{"compound": "HgZnSeTe", "space_group": "R3m, No. 160", "system": "(11-20) slab, 4.3 Å thin film", "method": "PBEsol", "surface formation energy [J/m^2]": 0.22}
{"compound": "Hf3P2", "space_group": "Pnma", "system": "(010) surface, 3.6 Å film", "method": "PBEsol", "surface formation energy [J/m^2]": 2.19}
{"compound": "CuP2", "space_group": "P2_1/c, No. 14", "system": "(001) slab, 10.3 Å thin film", "method": "PBEsol", "surface formation energy [J/m^2]": 1.34}
{"compound": "Ti2SiGe", "space_group": "C2/m, No. 12", "system": "(010) slab, 9.1 Å thin film", "method": "WC", "remark": "doubtful: it includes the strain energy of another functional's geometry", "surface formation energy [J/m^2]": 1.77}
{"compound": "HfCoNiSi2", "space_group": "C2/m", "system": "(010) surface, 3.7 Å film", "method": "MACE-MPA-0 (machine-learned potential)", "surface formation energy [J/m^2]": 2.19}
{"compound": "hcp Co", "space_group": "P63/mmc", "system": "(10-10) surface, 10.6 Å film", "experimental value": "Co (β (HCP), P63/mmc): mean surface energy 2.1 J/m²", "method": "RPBE", "remark": "doubtful: it includes the strain energy of another functional's geometry", "surface formation energy [J/m^2]": 2.68}
{"compound": "Hf2CH", "space_group": "R-3m, No. 166", "system": "(11-20) slab, 8.2 Å thin film", "method": "PBEsol", "surface formation energy [J/m^2]": 2.94}
{"compound": "Nb2HfO6", "space_group": "P4_2/mnm, No. 136", "system": "(001) slab, 13.4 Å thin film", "method": "PBEsol", "surface formation energy [J/m^2]": 1.10}